Calculated properties

At the DFT-PBEsol level, Bi incorporated on the Sn sublattice (site 2 of 2) in MgSn3 in I4/mmm (substituted fraction x = 1/24) shows an electronic DOS in a window of about ±0.4 eV centered on the Fermi energy of 0.501 states/eV per atom.

At the DFT-HSE06 level, Pt incorporated on the Si sublattice in cubic perovskite strontium metasilicate (substituted fraction x = 1/8) (remark: doubtful: it includes the strain energy of another functional's geometry) shows a substitution energy of 7.4 eV.

At the DFT-r2SCAN level, W substituting for Ti (7-fold site) in Ti5Se4 in I4/m (1 in 15) shows a length of lattice vector a of 9.670 angstrom, a c-axis length of 3.473 angstrom, a doped-site bond distance d_avg, averaged over the 7 nearest neighbours of 2.663 angstrom and a relative change in volume per atom of -0.884 %.

At the HISS level, the (001) face of CoGe (cobalt monogermanide) in Pnma (9.1 Å thin film) shows an electronic DOS in a window of about ±0.2 eV centered on the Fermi energy of 0.360 states/eV per atom.

According to N12, a neutral O-site vacancy in CsRb2IrO4 in I-4m2 (32-atom simulation cell, with respect to the elemental phases) (remark: doubtful: it includes the strain energy of another functional's geometry) has a ΔE_f of 2.0 eV.

At the DFT-PBEsol level, PtZn3 in Pmmn shows an average volume per atom of 14 A^3/atom.

At the DFT-r2SCAN level, the (11-20) surface of CaIn2 in P63/mmc (7.3 Å film) (remark: doubtful: the cells may differ in a second way, such as a distortion that only some of them made, so their differences needn't come from the stated change) shows an average nearest-neighbor distance of 3.111 angstrom, a film thickness (nucleus to nucleus) of 5.267 angstrom and a minimum atomic pair distance r_min of 2.963 angstrom.

According to DFT-HSE06, the BaAg2HfSe4 (010) surface in I222 (11.4 Å thin film) has a calculated minimum direct band gap of 2.248 eV.

According to DFT-PBEsol, Ti3InO in Cmcm has an electronic DOS in a window of about ±0.4 eV centered on the Fermi energy of 0.654 states/eV per atom.

According to EAM (force field), the AgCu9 (100) surface in Cmmm (5.5 Å thin film) has a surface energy σ of 1.3 J/m².

According to DFT-r2SCAN, a neutral Ge-site vacancy (site 8 of 10) in Ge10SiC in Cm (36-atom simulation cell, with respect to the elemental phases) has a ΔE_f of 1.9 eV.

According to DFT-HSE06, Mg incorporated on the Zn sublattice (site 2 of 2) in CaZn in P6_3/mmc (substituted fraction x = 1/16) has a substitution energy of 0.7 eV.

According to BLYP, TiPd2Au4 in C2/m has an electronic DOS in a window of about ±0.2 eV centered on the Fermi energy of 0.506 states/eV per atom.

According to N12, Ta3WC2N2 in Pmm2 has an electronic DOS in a window of about ±0.4 eV centered on the Fermi energy of 0.401 states/eV per atom.

At the DFT-PBEsol level, the (110) surface of NiSn6Bi in C2/m (3.4 Å film) shows a surface energy σ of 0.6 J/m².

According to vdW-DF-cx, the (311) surface of L12 CrPt3 in Pm-3m (3.5 Å film) has a vacuum work function of 4.9 eV.